Simulation summary

Re2YSiC [Cmcm], -0.75% [100] uniaxial strain / DFT-PBEsol / density of states within about 0.2 eV of the Fermi level: 0.446 states/eV per atom / energy relative to the unstrained cell: 0.638 meV/atom / uniaxial stress, positive in tension: -1.284 GPa